* clinopyroxene NaFeGe₂O₆(001) slab, 7.9 Å thick film: HSE06 (remark: not the ground state) CBM depth below vacuum 5.86 eV
* In6PSb5 (space group C2): SevenNet-0+D3(BJ) (machine-learned potential) Debye temperature from elastic constants 148.6 K
* Nb₈Ir (space group No. 69): GGA-PBEsol volume per atom 17.0 Å³ per atom
* Zr₂MoCu(110) slab (space group No. 123), 9.4 Å thick film: GGA-PBEsol workfunction 4.27 eV
* Li₃IrO₄ (space group No. 2), point defect V_O× (next to 2 Ir and 4 Li), pure-element reservoirs, 32-atom supercell: GAM (remark: doubtful: it includes the strain energy of another functional's geometry) defect formation enthalpy ΔH_f 1.71 eV
* Li₂AgAsSe₂S₂ (space group No. 42): r²SCAN calculated band-gap energy 1.38 eV
* TaTiWMo₅ (space group No. 131): LAK (remark: doubtful: it includes the strain energy of another functional's geometry) alloy formation enthalpy from the P42/mmc parent compounds TaW₂Mo₅ and TaTi₂Mo₅ -36.51 meV/atom
* CuIn₂AsSe₂(100) slab (space group No. 119), 4.2 Å thick film: GAM CBM depth below vacuum 4.11 eV
* Ta₂WSe₄Te₂ (space group No. 156), point defect S_Te (site 1 of 2), 1 out of 8: r²SCAN (remark: doubtful: it includes the strain energy of another functional's geometry) substitution energy -1.30 eV
* Cs₆TaNbPo₈ (space group No. 215): GGA-PBEsol m_e* 0.78 m_e
* TiMoNi2Al4 (space group Pmm2), neutral Ni vacancy (next to 6 Al, 4 Ni and 2 Ti), 32-atom cell: r²SCAN average outward breathing displacement of the defect's nearest neighbours -0.012 Å, greatest distance moved by any host atom 0.102 Å
* Ti₆Ni₇ (space group No. 166): MEAM (force field) C44 50.89 GPa, Poisson's ratio (Hill) 0.309, longitudinal acoustic velocity (polycrystalline average) 5.884 km/s, polycrystalline shear wave velocity 3.095 km/s, Debye temperature from elastic constants 432.0 K